DFT results

| Crystal | Space group | System | Method | Remark | Result |
|---|---|---|---|---|---|
| orthorhombic La2Pt3GaSi4 | C222, no. 21 | Ba substituting for La (Ba(La)), 1 in 6 | DFT-PBEsol | - | substitutional energy 1.53 eV |
| HfTaN2 | P-3m1 | (10-10) surface, 5.2 Å film | DFT-r2SCAN | - | surface energy γ 1.67 J/m² |
| rhombohedral SnSb3 | R-3m, no. 166 | Si substituting for Sb (Si(Sb)), 1 in 24 | DFT-r2SCAN | - | lattice constant a 8.586 Å; unit-cell parameter c 11.40 Å; avg. dopant–NN distance (6 neighbors) 2.990 Å; relative change in mean atomic volume -2.175 % |
| hexagonal Ti3Se4 | P63/m, no. 176 | Al substituting for Ti (Al(Ti)), 1 in 12 | DFT-r2SCAN | - | N(E) within ~0.4 eV of EF 0.620 states/eV per atom |
| NbPt6In | P4/mmm | neutral C interstitial, 32-atom cell | DFT-r2SCAN | - | N(E) within ~0.4 eV of EF 0.573 states/eV per atom |
| hexagonal IrAl6Si2 | P-62m, no. 189 | (10-10) face, 5.8 Å film | DFT (LDA) | doubtful: it includes the strain energy of another functional's geometry | surface energy γ 1.11 J/m² |
| tetragonal CrIr2Rh | I-4m2, no. 119 | - | r²SCAN+rVV10 | - | N(E) within ~0.2 eV of EF 0.879 states/eV per atom; average vF 4.509 10⁵ m/s; spin polarization ratio near the Fermi energy 21.17 %; maximum local spin moment 2.307 Bohr magnetons |
| tetragonal YZrSb | I4/mmm, no. 139 | - | DFT-r2SCAN | - | N(E) within ~0.4 eV of EF 0.911 states/eV per atom |
| pyrite-type palladium pernitride | - | Br substituting for N (Br(N)), 1 in 32 | DFT-PBEsol | doubtful | substitutional energy 3.05 eV |
| tetragonal Ta2MoGa2 | P4/mbm, no. 127 | - | DFT-PBEsol | - | compression modulus 210 GPa |
| orthorhombic Nb6Mo5Cu | Immm, no. 71 | (001) face, 20.2 Å film | DFT-HSE06 | doubtful: it includes the strain energy of another functional's geometry | surface energy γ 2.98 J/m² |
| V4InC2Sb | P-6m2 | Ta substituting for V (site 2 of 2), 1 in 16 | DFT-r2SCAN | - | substitutional energy -0.03 eV |